Formula, System, Method, ZPE correction to the activation energy from the adsorbed state [eV], ZPE(TS) − ZPE(separated reactants) [eV], Zero-point energy term in the adsorption energy of the pre-reaction complex [eV], ZPE correction to the reaction energy (separated reactants → product) [eV]
H/Si(100)-(2×1) with H-Si-Si-H dimers, "etch step (*Si)2(*SiH)Si(OCH3) + H2O(g) → (*Si)2Si(OCH3)(OH) + *SiH2 (H2O breaking the Si-Si dimer bond), 1.18 nm² cell", r2SCAN+rVV10, -0.05, 0.03, 0.08, 0.02